r²SCAN run on cubic BaSnO3 finished: density = 7.16 g/cm³, energy above competing phases = -36 meV/atom, cohesive energy = 5.23 eV/atom [experimental value: density = 7.23 g/cm³ (calculated from lattice parameter)]
r²SCAN run on Ti3V2Ge3 (P6_3/mcm) finished: density = 6.35 g/cm³, energy above competing phases = -29 meV/atom, cohesive energy = 5.06 eV/atom, states at Fermi level = 0.43 per eV per atom
r²SCAN run on ScPdSb (P6_3/mmc) finished: density = 7.42 g/cm³, cohesive energy = 4.45 eV/atom, states at Fermi level = 0.391 per eV per atom
r²SCAN run on NbS (P-6m2) finished: density = 6.64 g/cm³, energy above competing phases = 83 meV/atom, cohesive energy = 5.76 eV/atom, states at Fermi level = 0.63 per eV per atom
r²SCAN run on TmPdSn (P-62m) finished: density = 10.38 g/cm³, energy above competing phases = -104 meV/atom, states at Fermi level = 0.33 per eV per atom
r²SCAN run on SiTeS (C2/m) finished: density = 3.17 g/cm³, cohesive energy = 3.70 eV/atom
r²SCAN run on CuCdAlTe3 (Cm) finished: density = 5.44 g/cm³, energy above competing phases = 17 meV/atom, cohesive energy = 3.02 eV/atom
r²SCAN run on TiAsTe (Immm) finished: density = 6.81 g/cm³, energy above competing phases = 14 meV/atom, states at Fermi level = 0.12 per eV per atom
r²SCAN+rVV10 run on KNa2ScI6 (R3) finished: density = 3.83 g/cm³, energy above competing phases = 40 meV/atom, cohesive energy = 3.07 eV/atom
r²SCAN run on half-Heusler LiMgP (F-43m) finished: density = 1.92 g/cm³, energy above competing phases = 370 meV/atom, cohesive energy = 2.76 eV/atom
r²SCAN run on Zr5Pb3O (P6_3/mcm) finished: density = 9.84 g/cm³, energy above competing phases = 39 meV/atom, cohesive energy = 5.32 eV/atom, states at Fermi level = 0.60 per eV per atom
r²SCAN run on La3Ge2Si2 (Immm) finished: density = 5.93 g/cm³, energy above competing phases = 27 meV/atom, cohesive energy = 4.96 eV/atom, states at Fermi level = 0.56 per eV per atom
r²SCAN run on YNiO3 (Pnma) finished: density = 6.18 g/cm³, energy above competing phases = -52 meV/atom
r²SCAN run on popovite (Cu5O2(AsO4)2) finished: density = 5.31 g/cm³, energy above competing phases = 14 meV/atom, cohesive energy = 4.12 eV/atom
r²SCAN run on Ruddlesden-Popper Ba2ZrO4 finished: density = 6.02 g/cm³, energy above competing phases = -9 meV/atom, cohesive energy = 6.38 eV/atom
r²SCAN run on Th2B2C3 (Pnnm) finished: density = 9.02 g/cm³, energy above competing phases = -23 meV/atom, cohesive energy = 7.27 eV/atom, states at Fermi level = 0.18 per eV per atom
r²SCAN+rVV10 run on Al11O15N (Cm) finished: density = 3.71 g/cm³, energy above competing phases = 59 meV/atom, cohesive energy = 6.47 eV/atom
r²SCAN+rVV10 run on Si2BP (I-42d) finished: density = 2.69 g/cm³, energy above competing phases = 36 meV/atom, cohesive energy = 5.08 eV/atom
r²SCAN run on Hf3FeCo8 (R3m) finished: density = 11.19 g/cm³, energy above competing phases = 47 meV/atom, cohesive energy = 5.35 eV/atom, states at Fermi level = 0.65 per eV per atom
r²SCAN run on Nb3Te4 (P6_3/m) finished: density = 7.07 g/cm³, energy above competing phases = -41 meV/atom, cohesive energy = 4.61 eV/atom, states at Fermi level = 0.48 per eV per atom
r²SCAN+U run on Li5Fe7O12 (C2) finished: density = 4.70 g/cm³, energy above competing phases = 22 meV/atom
r²SCAN run on Ho2Co2GeC (Immm) finished: density = 8.89 g/cm³, energy above competing phases = 50 meV/atom, states at Fermi level = 0.26 per eV per atom
r²SCAN run on Y2Zr8O19 (P-4m2) finished: density = 5.89 g/cm³, energy above competing phases = 103 meV/atom, cohesive energy = 7.38 eV/atom
r²SCAN run on TiTa5C6 (C2/m) finished: density = 12.94 g/cm³, energy above competing phases = 0 meV/atom, cohesive energy = 8.29 eV/atom, states at Fermi level = 0.31 per eV per atom